Computed values

We ran DFT (r2SCAN) on Sc$_2$AuAl$_2$ (space group #127) and found that its electric field gradient V$_{zz}$ at Au is 7.09 ×10²¹ V/m² and its asymmetry parameter η of the Au EFG tensor is 0.00.
When MnB2 (space group Pmmn) is calculated with r2SCAN+SOC, the magnetocrystalline anisotropy coefficient is 0.17 MJ/m³ and the anisotropy energy E$_{ani}$ is 0.024 meV per magnetic atom.
When La$_3$Ni$_7$Au$_2$ (space group #166) is calculated with DFT (r2SCAN), the electric field gradient V$_{zz}$ at Au is -29.2 ×10²¹ V/m², the asymmetry parameter η of the Au EFG tensor is 0.00, the absolute value of the nuclear quadrupole coupling constant of gold is 387 MHz and the maximum gold nuclear quadrupole resonance (NQR) frequency is 193 MHz.
When SrSnIrO$_6$ (space group #163) is calculated with r2SCAN+SOC, the Ir orbital magnetic moment (spin quantization axis along [104]) is -0.030 μB, the O orbital magnetic moment (spin quantization axis along [104]) is 0.013 μB, the orbital moment μ$_L$ of Ir for spins parallel to [1 0 −0.07] is -0.008 μB and the orbital moment μ$_L$ of O for spins parallel to [1 0 −0.07] is 0.011 μB.
We ran r2SCAN+rVV10 on CaSnSe$_2$ (space group #123) and found that its electric field gradient V$_{zz}$ at Sn is 0.63 ×10²¹ V/m² and its asymmetry parameter η of the Sn EFG tensor is 0.00.
When SrIrGa6 (space group P4/mmm) is calculated with DFT (r2SCAN), the absolute value of the nuclear quadrupole coupling constant of iridium is 73.6 MHz and the maximum iridium nuclear quadrupole resonance (NQR) frequency is 36.8 MHz.
We ran DFT (r2SCAN) on Ta$_{10}$Nb (space group #12) and found that its width of the hyperbolic frequency range is 0.00 eV.
We ran r2SCAN+rVV10 on BaSr$_2$Zn$_2$Ge$_2$ (space group #166) and found that its electric field gradient V$_{zz}$ at Ba is -5.57 ×10²¹ V/m², its asymmetry parameter η of the Ba EFG tensor is 0.00, its absolute value of the nuclear quadrupole coupling constant of barium is 31.8 MHz, its maximum barium nuclear quadrupole resonance (NQR) frequency is 15.9 MHz, its electric field gradient V$_{zz}$ at Sr is -0.97 ×10²¹ V/m² and its asymmetry parameter η of the Sr EFG tensor is 0.00.